Calculated properties

* Ba3SrAg4 (Pmm2): r2SCAN number of 5p electrons per barium atom in filled states 6.0, EF-referenced center of mass of the occupied Ba 5p partial DOS -14.44 eV, number of 4d electrons per silver atom in filled states 9.9, EF-referenced center of mass of the occupied Ag 4d partial DOS -4.98 eV
* Ac2N6NpPu (#14): HSE06 calculated lowest direct bandgap 1.96 eV
* Cl6Mn2Sr (#162): r²SCAN+U+rVV10 atomic volume 25.5 Å³ per atom
* Fe2CoAl2B2 (Cmmm): r2SCAN N_3d(EF) of Fe in states/(eV·Fe atom) 0.50, N_3d(EF) of Co in states/(eV·Co atom) 0.25, N_3p(EF) of Al in states/(eV·Al atom) 0.10, N_2p(EF) of B in states/(eV·B atom) 0.12
* MnCoSb (Fm-3m): r2SCAN number of 5p electrons per antimony atom in filled states 3.8, EF-referenced center of mass of the occupied Sb 5p partial DOS -4.13 eV
* AgMg4SrZn2 (#166): r2SCAN calculated band gap Eg 0.00 eV
* C9H13ClN2O5 (#2): r²SCAN+rVV10 formation energy from the elements -0.21 eV atom⁻¹
* MgNiNpO6 (C2/c): HSE06 largest absolute integrated magnetization in any Ni atomic sphere 0.88 μB
* Ce4N2STe2 (#12): HSE06 calculated band gap Eg 0.70 eV
* Al3Cu2Hf2NiY (#38): r2SCAN elastic shear modulus 64.3 GPa, modulus of elasticity 165 GPa, Poisson's ratio 0.28, D_calc 7.86 g/cc, bulk modulus (K) 124 GPa, Ranganathan–Ostoja-Starzewski anisotropy index 0.92
* Ag2Ca2Sr (#139): r2SCAN nearest-neighbour spacing d(Ag–Ag) 2.76 Å, Ca–Ag nearest-neighbor distance 3.14 Å, Sr–Ag nearest-neighbor distance 3.71 Å
* CuMgO8Pu2 (#65): r2SCAN formation energy from the elements -2.37 eV atom⁻¹
* Sr5Sn3 (I4/mcm): r2SCAN C_abs/V of a small sphere in water (400–700 nm) 17 μm²/μm³, C_abs/V of a small sphere in water (700–1350 nm) 3.2 μm²/μm³
* Dy2Na3PmTe6 (#12): HSE06 (remark: 4f levels left out) calculated lowest direct bandgap 2.38 eV, calculated band gap including spin-orbit coupling 1.44 eV, calculated min. direct gap (incl. SOC) 2.25 eV
* Br2C2F4 (#14): r2SCAN Eg (r2SCAN, no SOC) 4.72 eV
* Cu2TiGa (F-43m): r2SCAN optical reflectivity R at 450 nm 35 %, optical reflectivity R at 550 nm 41 %, optical reflectivity R at 633 nm 40 %, optical reflectivity R at 650 nm 41 %